Simulation summary

r2SCAN+U predicts that Na3Cu(NO3)(P2O7)·3H2O (space group No. 11) has a largest spin moment within a sphere of 0.75 μB, a mean spin splitting in the top 1 eV of filled states of 0.010 eV and a mean spin splitting in the bottom 1 eV of empty states of 0.003 eV.